Au$_{2}$In$_{5}$Sn$_{3}$ (space group P1, No. 1) by PBEsol+D3(BJ) -> calculated energy band gap 0.00 eV
LiHg$_{2}$TlSe$_{4}$ (space group I$\bar{4}$2m, No. 121) by optB88-vdW -> modulus of rigidity (Hill average) 10.22 GPa, Hill-averaged Young's modulus 27.94 GPa, elastic stiffness constant C$_{11}$ 40.36 GPa, elastic stiffness constant C$_{12}$ 31.93 GPa, elastic stiffness constant C$_{13}$ 31.31 GPa, elastic stiffness constant C$_{33}$ 45.27 GPa
InB4P5 (space group R3m) by TM -> ΔE$_{f}$ -0.18 eV per atom
Cd$_{2}$Zn$_{2}$S$_{3}$Se (space group R3m, No. 160) by r2SCAN meta-GGA -> effective mass of electrons 0.16 m_0